Simulation summary

crystal & symmetry & case & method & remark & result \\
\hline
Al6Te7Se & Pm & - & rev-vdW-DF2 & - & N(E) within ~0.4 eV of E$_{F}$ 0.210 states/eV per atom; mixing energy relative to Al$_{3}$Se$_{4}$ and Al$_{3}$Te$_{4}$ in the R$\bar{3}$m structure 14.74 meV per atom \\
Mg2GaAl2 & P2/m & (001) surface, 13.8 Å film & r2SCAN & - & surface energy 1.02 J/m² \\
TiIrPdCu & F-43m & (110) surface, 10.7 Å film & r2SCAN+SOC & - & E$_{vac}$ − E$_{F}$ 4.64 eV \\
La$_{2}$Pt$_{6}$Zn & - & (0001)-oriented film, thickness: approx. 12 Å, indexing: ordered cell, substitution: Ni for outermost Pt & PBEsol & - & N(E) within ~0.2 eV of E$_{F}$ 0.387 states/eV per atom \\
MnPd$_{2}$Ga & P4/mmm, no. 123 & neutral Pd on the Ga site, 32 atoms per supercell, pure elements as reference & HSE06 & doubtful: it includes the strain energy of another functional's geometry & E$_{form}$ -0.24 eV \\
Ge$_{7}$Si$_{4}$C$_{3}$ & R3m, no. 160 & neutral missing Si atom (site 2 of 4), 42-site supercell & GFN1-xTB (tight binding) & - & N(E) within ~0.4 eV of E$_{F}$ 0.189 states/eV per atom \\
(110)-oriented Hf$_{4}$C$_{3}$N surface & P4/mmm, no. 123 & thickness t = 11.4 Å & PET-MAD-S 1.6 (machine-learned potential) & - & surface energy 1.72 J/m² \\
HgPF$_{6}$Br & - & 2D form & HSE06 & - & theoretical HOMO-LUMO energy gap ΔE$_{HL}$ 3.717 eV \\